Crystal, Symmetry, System, Method, Remark, Result
tetragonal As₂O₅, -, Cu interstitial, r2SCAN with HSE06 band edges, further charges may be stable, unpaired electron count at charge +2 1; unpaired electron count at charge +1 0.00
2H-WS₂, P6₃/mmc, N interstitial, r2SCAN+rVV10 with HSE06 band edges, -, unpaired electron count at charge 0 1; unpaired electron count at charge -1 0.00